## cubic diamond (carbon), Mg–H defect pair (Mg_C–H_i), charge +1, spin 1, about C3v symmetry, nucleus: C with 3 C at 1.47 to 1.53 Å and 1 Mg at 1.83 Å, with the most spin, mean of 3 alike
HSE06 results
principal ¹³C hyperfine value (smallest in size): 3.87 MHz
principal ¹³C hyperfine value (middle in size): 4.24 MHz
principal ¹³C hyperfine value (largest in size): 79.3 MHz
core-polarization part of the isotropic ¹³C hyperfine coupling: -29.7 MHz

## 4H-SiC (space group P63mc), Cl on C's site next to vanadium (V, which isn't a vacancy) on Si's site, 4H polytype, charge +1, spin 3/2, on the quasi-cubic site of C and the quasi-cubic site of Si, about Cs symmetry, nucleus: C with 4 Si at 1.87 to 1.89 Å, 5.9 Å from the atom with the most spin
HSE06 results
principal ¹³C hyperfine value (smallest in size): 9.23 MHz
principal ¹³C hyperfine value (middle in size): 9.24 MHz
principal ¹³C hyperfine value (largest in size): 10.6 MHz
core-polarization part of the isotropic ¹³C hyperfine coupling: -0.04 MHz